Calculated properties

Formula  Symmetry  System  Theory  Result
monoclinic MoNbS3Se  Cm  substitutional phosphorus impurity at the selenium site (P_{Se}) (next to 3 Mo), 1 in 6  r²SCAN+rVV10  density of states within about 0.4 eV of the Fermi energy 0.409 states/eV per atom; spin polarisation near the Fermi level 6.61 %; net spin magnetization integrated over the cell 1.691 μ_B; max. atomic spin moment ms 0.242 μ_B
tetragonal GeMnZr(001) surface  I4/mmm  13.5 Å film  PBEsol  work function φ 3.4 eV
monoclinic Cu2HfSSe2  P21/m  -  vdW-DF3-opt1  electron effective mass 0.47 m_e
Mg2ScPd3  P4/mmm  -  r2SCAN  a-axis lattice constant 3.252 Å; c-axis lattice parameter 9.368 Å
Fe11Si  Cmmm  (010) surface, 17.7 Å film  HSE06  density of states within about 0.2 eV of the Fermi energy 0.382 states/eV per atom; spin polarisation near the Fermi level -40.51 %; max. atomic spin moment ms 3.142 μ_B
monoclinic Ca2GeSe4Sn  P2/m  neutral germanium monovacancy (V_{Ge}), 32-atom cell  r2SCAN  mean outward relaxation of the nearest neighbours around the defect 0.116 Å; maximum host-atom displacement Δr_max 0.290 Å
zinc-blende BePo  F-43m  -  HSE06  calculated Eg 2.2 eV
Heusler Ag2InY(110) surface  -  7.3 Å film  r²SCAN+rVV10  density of states within about 0.2 eV of the Fermi energy 0.579 states/eV per atom
Ca2Ru3CoB4  P-4m2  -  BEEF-vdW  density of states within about 0.4 eV of the Fermi energy 0.447 states/eV per atom
CoFeNi  -  (001)-cut slab, about 11 Å thick (on the ordered crystal's own axes), with Mn for the outermost Fe  HISS  calculated Eg 0.0 eV
monoclinic Co3Ni5Pd2  Cm  neutral cobalt-on-palladium antisite defect (Co_{Pd}) (next to 5 Co, 3 Ni and 5 Pd), 30-atom cell  r²SCAN-L  density of states within about 0.4 eV of the Fermi energy 1.199 states/eV per atom; spin polarisation near the Fermi level -73.12 %; net spin magnetization integrated over the cell 29.43 μ_B; max. atomic spin moment ms 1.917 μ_B
CoTi2Si2  P4/mbm  (100) surface, 8.8 Å film  PBEsol  work function φ 4.1 eV
Nb6WRh  I4/mmm  (100) surface, 4.6 Å film  r²SCAN+SOC  density of states within about 0.2 eV of the Fermi energy 1.198 states/eV per atom
tetragonal Mg6O8VZn  P4/mmm  neutral magnesium monovacancy (v_{Mg}) (site 3 of 3), 32-atom cell  r2SCAN  net spin magnetization integrated over the cell 4 μ_B; max. atomic spin moment ms 1.612 μ_B
rhombohedral AlP3(11-20) surface  R-3m  10.6 Å film  PET-OMAD-S (machine-learned potential)  surface formation energy 0.8 J/m²
rhombohedral F6SnSr  R-3  -  PBEsol  calculated widest gap in the density of states around EF 5.714 eV; calculated HOMO-LUMO energy gap ΔEHL 5.714 eV